Simulation summary

Ca3Pd2Ga3Ge in P-62m, (10-10) surface, 18.8 Å film / HSE / calculated band gap: 0.00 eV
cubic IrRh3 in Pm-3m, (111) surface plane, t_film = 8.8 Å / HSE / calculated band gap: 0.00 eV